Simulation summary

r2SCAN predicts that ZrReTc (R3m) has a crystal density of 12.09 g cm⁻³, a cohesive energy per atom of 6.85 eV per atom and a Fermi-level density of states of 1.14 per eV per atom.

r2SCAN gives Ga2Zn6Ca3N8 (No. 156) a crystal density of 5.50 g cm⁻³, an energy above the convex hull of competing phases of 47 meV/atom and a cohesive energy per atom of 3.63 eV per atom.

r2SCAN predicts that PbAgF8 (No. 2) has a crystal density of 5.33 g cm⁻³, an energy above the convex hull of competing phases of 48 meV/atom and a cohesive energy per atom of 2.72 eV per atom.

r2SCAN+rVV10 gives Pt2PdTe4 (No. 166) a crystal density of 10.17 g cm⁻³, an energy above the convex hull of competing phases of 50 meV/atom, a cohesive energy per atom of 4.18 eV per atom and a Fermi-level density of states of 0.31 per eV per atom.